DFT results

## Rh(CH2CHCHCH2)(ad) + O(ad) → Rh(ad) + CH2CHCH(CH2)O(ad) on Rh(100)
r2SCAN+rVV10//rev-vdW-DF2 results
remark: the same calculation in rev-vdW-DF2 missed its lab check; an earlier saddle may be higher
activation energy E_a (reference: reactants adsorbed separately): 1.93 eV

## the reaction (MeCp)* + O* → cyclo[C(CH2)CHCHCHCH]* + OH* on Ir(100)
rev-vdW-DF2 results
remark: this method missed its lab check; the barrier may be too low, as DFT didn't follow the whole path
activation energy E_a (reference: reactants adsorbed separately): 0.67 eV